DFT results

Formula, Space group, System, Functional, Remark, Computed energy band gap [eV], lab value
V₂Sn₃Te₁₀ (vanadium tin telluride), "C2/m, no. 12", -, MVS, -, 0.00, -
MgSeO₃ (magnesium selenite), "Pnma, no. 62", "(100) surface plane, 5.9 Å thick film", hybrid DFT (HSE06), -, 4.96, -
Mo₂GaC MAX phase (101̄0), "P6₃/mmc, no. 194", 13.1 Å thick film, DFT (r2SCAN), -, 0.00, "bulk Mo2GaC (MAX phase, P63/mmc): band gap = 0 eV (a metal, no gap)"
Y₂PtTe (yttrium platinum telluride), "R3̄m, no. 166", "(112̄0) surface plane, 10.2 Å thick film", hybrid DFT (HSE06), -, 0.00, -
Ta₅Nb₃N₆ (tantalum niobium nitride), "C2/m, no. 12", -, DFT (r2SCAN), -, 0.00, -
CsVN2, Fd-3m, -, hybrid DFT (HSE06), -, 1.26, -
Ta2CN, P-6m2, "(11-20) surface, 7.4 Å film", BEEF-vdW, -, 0.00, -
Ca₆Mg₂O (calcium magnesium oxide), "Fm3̄m, no. 225", -, hybrid DFT (HSE06), -, 0.00, -
RhBiSe, P213, "(001) surface, 9.4 Å film", PBEsol+DMFT, -, 0.00, -
Ca2H3Cl, P-3m1, -, hybrid DFT (HSE06), -, 2.55, -
TaWMoSe6, Cm, "sheet, 2 layers", HSE06+D3(BJ), -, 0.00, -
intermetallic TaCu (101), "P4/nmm, no. 129", 10.4 Å thick film, WC, -, 0.00, -
Ca₂HfPbO₆ (calcium hafnium lead oxide), "P2₁/c, no. 14", "(010) surface plane, 8.7 Å thick film", hybrid DFT (HSE06), -, 3.16, -
V3Rh2Pt, P4/mmm, "(110) surface, 3.8 Å film", hybrid DFT (HSE06), -, 0.00, -
Hf₃TiS₄Se₄, "Cm, no. 8", "two-dimensional crystal, layer count 1", HSE06+D3, -, 1.08, -
InTiF₅ (indium titanium fluoride), "Imm2, no. 44", "(010) surface plane, 4.5 Å thick film", HSE12, -, 3.89, -
K₂SiF₂Br₂Cl₂, "Fmmm, no. 69", -, hybrid DFT (HSE06), -, 5.25, -
intermetallic Mn₂Fe₂Pd₃, "Imm2, no. 44", -, hybrid DFT (HSE06), -, 0.00, -
intermetallic ScTiCo₂ (110), "P4/mmm, no. 123", 4.2 Å thick film, DFT-PBEsol, -, 0.00, -
CsRbH₂Br₂Cl₂, "C2, no. 5", -, hybrid DFT (HSE06), -, 5.49, -
VSn₂Se₆ (vanadium tin selenide), "R3̄, no. 148", "two-dimensional crystal, 2-layer slab", rVV10, not the ground state; doubtful, 0.00, -
intermetallic CaNi₄Sn₂, "I4/mcm, no. 140", -, HSEsol, -, 0.00, -
MgY4In3, I4/mmm, -, N12, -, 0.00, -
HfCo₂B₂ (hafnium cobalt boride), "I4/mmm, no. 139", "(100) surface plane, 6.8 Å thick film", hybrid DFT (HSE06), -, 0.00, -
TeSe₂, "C2, no. 5", -, GW (G₀W₀@r2SCAN), -, 1.43, -
intermetallic Fe₄CoAl₂, "R3̄m, no. 166", -, HISS, -, 0.00, -
Ag₂CuPSe₄, "C2, no. 5", -, hybrid DFT (HSE06), -, 1.34, -
CsScMnBr₆ (cesium scandium manganese bromide), "P312, no. 149", -, hybrid DFT (HSE06), -, 4.07, -
TaFePt2, I4/mmm, -, hybrid DFT (HSE06), -, 0.00, -
Hf2Zn2Ga, P4/mbm, -, OFR2, -, 0.00, -
intermetallic NbPd₈, "I4/mmm, no. 139", -, hybrid DFT (HSE06), -, 0.00, -
intermetallic Pt₂Al, -, "thin (100)-oriented layer, approximately 11 Å thick, with Pd on the outermost Pt sites", DFT-PBEsol, -, 0.00, -